rhombohedral Sb₂MnFeO₆ (R3) | DFT-PBE (remark: not the ground state) | enthalpy of formation: -1.30 eV/atom
monoclinic Sc₄YAlN₆ (C2/m) | HSE06+D3(BJ) | calculated smallest direct gap: 1.690 eV
rhombohedral ZnSiN₂ (R3m) | DFT-PBE (remark: without LO-TO splitting) | highest Γ-point phonon frequency: 985 cm⁻¹
tetragonal Zn₃CdS₂Te₂ (P4/mmm) | PET-MAD-S 1.6 (machine-learned potential) | average volume per atom: 21.4 Å^3/atom